Computed values

r2SCAN run on orthorhombic CaAs2 (space group Pnma, orthorhombic) finished: lightness in the CIE L*a*b* color space = 69, a* coordinate in CIELAB color space = 1, yellowness (b*) = -4, C*ab = 4
r2SCAN run on hexagonal NiHfSb (space group P-6m2, hexagonal) finished: lightness in the CIE L*a*b* color space = 74, a* coordinate in CIELAB color space = -3, yellowness (b*) = 0.00, C*ab = 3
r2SCAN run on tetragonal AlNiGe (space group P4/nmm, tetragonal) finished: lightness in the CIE L*a*b* color space = 73, a* coordinate in CIELAB color space = -3, yellowness (b*) = 6, C*ab = 6
r2SCAN run on hexagonal RuMo4Zr9 (space group P6_3/mmc, hexagonal) finished: lightness in the CIE L*a*b* color space = 82, a* coordinate in CIELAB color space = 1, yellowness (b*) = 2, C*ab = 2